{"compound": "Ba3Sr2In4", "space_group": "P-3m1, trigonal", "method": "r2SCAN", "interband part of Im ε(ω) at a photon energy of 3 eV": 7.0, "interband part of Im ε(ω) at a photon energy of 5 eV": 3.5}
{"compound": "La3In2Al2", "space_group": "C2/m, monoclinic", "method": "r2SCAN", "mean Bader atomic volume of lanthanum [Å3]": 27.2, "mean Bader atomic volume of indium [Å3]": 37.8, "mean Bader atomic volume of aluminum [Å3]": 25.5}
{"compound": "CsK3Bi2O5", "space_group": "Cm, monoclinic", "method": "r2SCAN", "nearest-neighbour Bi–O distance [Å]": 2.02, "nearest-neighbour K–O distance [Å]": 2.62, "nearest-neighbour Cs–O distance [Å]": 3.00}
{"compound": "Zr4PtZn3", "space_group": "Pmm2, orthorhombic", "method": "r2SCAN", "N(E_F) including spin-orbit coupling [per eV per atom]": 0.74, "E_coh with spin-orbit coupling [eV/atom]": 4.47}
{"compound": "C21H16FN", "space_group": "P-1, triclinic", "method": "r2SCAN+rVV10", "V_zz at the N nucleus [×10²¹ V/m²]": -7.36, "asymmetry parameter η of the N EFG tensor": 0.08, "abs(C_Q) for N [MHz]": 3.64, "highest ν_NQR(N) [MHz]": 2.80, "V_zz at the F nucleus [×10²¹ V/m²]": 27.1, "asymmetry parameter η of the F EFG tensor": 0.16}
{"compound": "MgCuAgAu", "space_group": "F-43m, cubic", "method": "r2SCAN", "reflection dip wavelength λ_dip [nm]": 450, "dip reflectance [%]": 45}
{"compound": "Ta4ZnC2As", "space_group": "P-6m2, hexagonal", "method": "r2SCAN", "calculated band gap [eV]": 0.0}
{"compound": "Na3FeH7", "space_group": "P42/mnm", "method": "HSE06", "calculated smallest direct band-gap energy E_g,dir [eV]": 3.88, "bandgap calculated with spin–orbit coupling (SOC) [eV]": 3.88}
{"compound": "BaIn3Sn2", "space_group": "C2/m, monoclinic", "method": "r2SCAN", "single-crystal elastic constant C44 [GPa]": 15.3, "single-crystal elastic constant C55 [GPa]": 20.5, "single-crystal elastic constant C66 [GPa]": 18.5, "single-crystal elastic constant C15 [GPa]": 0.8, "single-crystal elastic constant C25 [GPa]": -2.2, "single-crystal elastic constant C35 [GPa]": 0.3}
{"compound": "Ag5Au3S4", "space_group": "P1, triclinic", "method": "r2SCAN", "single-crystal elastic constant C24 [GPa]": 4.5, "single-crystal elastic constant C25 [GPa]": -8.0, "single-crystal elastic constant C26 [GPa]": -3.3, "single-crystal elastic constant C34 [GPa]": 4.0, "single-crystal elastic constant C35 [GPa]": -4.0, "single-crystal elastic constant C36 [GPa]": -4.6}
{"compound": "CaZn2Si2", "space_group": "P4/nmm", "method": "r2SCAN", "density of states at the Fermi level [per eV per atom]": 0.16}
{"compound": "Rb4CuCo2O7", "space_group": "P-1, triclinic", "method": "r2SCAN+U", "E_form [eV/atom]": -1.3}
{"compound": "TiRuSb", "space_group": "Pnma, orthorhombic", "method": "r2SCAN", "calculated band gap [eV]": 0.0}
{"compound": "CaHf4Ir5", "space_group": "P4/mmm", "method": "r2SCAN", "reflection dip wavelength λ_dip [nm]": 460, "dip reflectance [%]": 34}
{"compound": "MgZr(PO4)2·4H2O", "space_group": "P-1, triclinic", "method": "r2SCAN", "single-crystal elastic constant C45 [GPa]": -1.1, "single-crystal elastic constant C46 [GPa]": 5.4, "single-crystal elastic constant C56 [GPa]": 4.7}
{"compound": "C24H16N2", "space_group": "P-1, triclinic", "method": "r2SCAN+rVV10", "n-type DOS effective mass [m₀]": 3.2, "effective density of states for electrons at T = 300 K [per cm³]": 1.4e+20, "gap to the next-higher conduction band [eV]": 1.16, "hole effective mass [m₀]": 2.2, "density of states effective mass of holes [m₀]": 3.9, "valence band effective density of states N_v at 300 K [per cm³]": 1.9e+20}